DFT results

Q: What does r2SCAN+rVV10 give for TaPt<sub>3</sub>Se<sub>8</sub> (space group P2/m)?
A: The calculated band gap is 0.0 eV.

Task: estimate the DFT (PBEsol) result for Hf<sub>3</sub>Nb<sub>3</sub>C<sub>4</sub> (space group P3m1).
Answer: energy of formation -0.6 eV/atom